| Formula | Space group | Case | Method | Remark | Result | experiment |
|---|---|---|---|---|---|---|
| Co4CuFeSc2C2 | I4/mmm, No. 139 | at 4 GPa | DFT (r2SCAN) | without LO-TO splitting | highest phonon wavenumber at q = 0 (without LO–TO splitting) 725 cm-1 | - |
| MgRbAsBr6 | P312, No. 149 | - | DFT (r2SCAN) | - | maximum zone-centre vibrational frequency of the computational cell 264.4 cm-1 | - |
| LaAgGa6 | P4/mmm | - | DFT (PBEsol) | - | ΔH_f -0.38 eV per atom | - |
| Co5Ta3 | Cmmm, No. 65 | - | SevenNet-0 (machine-learned potential) | doubtful: it relaxed to a cell whose proportions differ from the given one's by over 8% | θ_D from the mean sound velocity 254.9 K | - |
| Cd6Te5Se | Cm, No. 8 | - | MACE-MPA-0 (machine-learned potential) | - | lowest zone-centre optic mode frequency (negative when imaginary) 24.93 cm-1 | - |
| Li2CsP | R-3m, No. 166 | - | DFT (r2SCAN) | - | electron effective mass 0.30 mₑ | - |
| NiMgO2 | I41/amd, No. 141 | - | DFT (PBEsol) | not the ground state | volume per atom 9.1 Å^3/atom | - |
| Al2InBP4 | R3m, No. 160 | at 16 GPa | mBEEF | - | volume per atom 16.9 Å^3/atom | - |
| ZnSiPSb | I212121 | - | PET-OMAD-S+D3(BJ) (machine-learned potential) | - | Voigt–Reuss–Hill shear modulus 34.67 GPa; Hill-averaged Young's modulus 89.86 GPa; maximum zone-centre vibrational frequency of the computational cell 442.3 cm-1; Poisson's ratio from the Hill-averaged bulk and shear moduli 0.296; longitudinal sound speed in the polycrystalline material 5.055 km s⁻¹; S-wave velocity of the polycrystalline material 2.721 km s⁻¹ | - |
| rock-salt magnesium selenide | - | -3% axial strain along [111] at fixed cross-section | hybrid DFT (HSE06) | - | calculated band-gap energy 2.50 eV | unstrained MgSe (zincblende, F-43m): band gap = 4.0 eV |
| Sc2O2ClI | P4mm, No. 99 | - | DFT (r2SCAN) | - | ΔH_f -3.01 eV per atom | - |
| ZnNaRbS2 | C2/c, No. 15 | - | DFT (PBEsol) | - | electron effective mass 0.26 mₑ | - |
| Ti2Pt2InSb | I-42d | - | DFT (LDA) | - | ΔH_f -0.73 eV per atom | - |
| Y4ScN5 | I4/m, No. 87 | cell parameters taken from ScIn4N5 | hybrid DFT (HSE06) | - | calculated smallest direct gap 1.137 eV | - |
| LiBaP | P4/nmm | - | DFT (PBEsol) | - | C44 19.38 GPa; Poisson's ratio from the Hill-averaged bulk and shear moduli 0.247; longitudinal sound speed in the polycrystalline material 4.180 km s⁻¹; S-wave velocity of the polycrystalline material 2.423 km s⁻¹; θ_D from the mean sound velocity 279.0 K | - |
| Ga2ZnGeN4 | Pm, No. 6 | - | DFT (r2SCAN) | - | volume per atom 11.4 Å^3/atom | - |
| Ga4N3As | Cm, No. 8 | - | r2SCAN+SOC | - | volume per atom 13.9 Å^3/atom | - |
| MoW3S4O4 | Pm, No. 6 | -1% axial strain in the [100] direction | HSE06+D3(BJ) | - | calculated smallest direct gap 1.742 eV | - |
| Zn2Au2Ba3As4 | P-3m1, No. 164 | - | DFT (PBEsol) | - | C44 27.30 GPa; Poisson's ratio from the Hill-averaged bulk and shear moduli 0.275; longitudinal sound speed in the polycrystalline material 3.679 km s⁻¹; S-wave velocity of the polycrystalline material 2.049 km s⁻¹; θ_D from the mean sound velocity 231.2 K | - |
| ScHOSe | P21/m, No. 11 | - | MACE-MPA-0+D3(BJ) (machine-learned potential) | - | Voigt–Reuss–Hill shear modulus 34.01 GPa; Hill-averaged Young's modulus 88.76 GPa; Poisson's ratio from the Hill-averaged bulk and shear moduli 0.305; longitudinal sound speed in the polycrystalline material 5.379 km s⁻¹; S-wave velocity of the polycrystalline material 2.850 km s⁻¹; θ_D from the mean sound velocity 393.7 K | - |
| CdNiNb | F-43m, No. 216 | - | hybrid DFT (HSE06) | doubtful: it includes the strain energy of another functional's geometry | ΔH_f 0.34 eV per atom | - |
| CoLaBN | P4/nmm, No. 129 | - | hybrid DFT (HSE06) | - | calculated band-gap energy 0.00 eV | - |
| SrSbH | R3m | - | RPA@r2SCAN | - | ΔH_f -0.63 eV per atom | - |
| ZrSiC2 | Pmn21, No. 31 | - | PET-OMAD-S (machine-learned potential) | - | incompressibility 201 GPa | - |